Crystal, Symmetry, System, Method, Remark, Static permittivity
monoclinic Pb3CdSe4, C2/m, "under biaxial strain of -2.25% in the (010) plane, other dimensions fixed", r2SCAN, doubtful, 77.6